At the transition-state theory on ωB97M-V//r²SCAN+rVV10 level, the reaction O-H* + AlMe3 → O-AlMe2* + CH4 (AlMe3 = trimethylaluminium) at a full inhibitor layer of acetic acid (bound by AcOH + OH* → C2H3O2* + H2O; 3.4 per nm²) on amorphous SiO2 with 4.1 OH per nm² (1.45 nm² cell, gas at 10 Pa) (remark: not checked against measurements; one patch of a glass that a learned potential made; the slab has a lower form; with estimated vibrations) shows an Arrhenius activation energy of the reaction from the adsorbed state at 250 °C of 1.18 eV, a lg(k/s⁻¹) for the reaction starting from the adsorbed state, 250 °C of 1.8, a log10 k_r (reverse reaction, k_r in s⁻¹) at 250 °C of -14.2, a −k_B d ln k_des/d(1/T) of the gaseous product at 250 °C of 0.08 eV, a log10 k_des (k_des in s⁻¹) for the gaseous product at 250 °C of 12.1 and a log10 of the reaction probability per surface collision at 250 °C of -5.5.
At the transition-state theory on optB88-vdW//r²SCAN+rVV10 level, the reaction N-H* + Ti(NMe2)4 → N-Ti(NMe2)3* + HNMe2 (Ti(NMe2)4 = tetrakis(dimethylamido)titanium) at a full inhibitor layer of acetic acid (bound by AcOH + NH2* → C2H3O2* + NH3; 4.3 per nm²), less one molecule per cell, on a-Si3N4 with an areal density of 4.3 per nm² for NH2 and 4.3 per nm² for NH (1.16 nm² cell, gas at 10 Pa) (remark: not checked against measurements; from a constrained structure, not a true saddle; its edge-sharing tetrahedra may be unusually reactive; one patch of a glass that a learned potential made; the slab has a lower form; with estimated vibrations) shows an Arrhenius activation energy of the reaction from the adsorbed state at 250 °C of 0.84 eV, a lg(k/s⁻¹) for the reaction starting from the adsorbed state, 250 °C of 2.7, a log10 k_r (reverse reaction, k_r in s⁻¹) at 250 °C of 10.9 and a log10 of the reaction probability per surface collision at 250 °C of -6.8.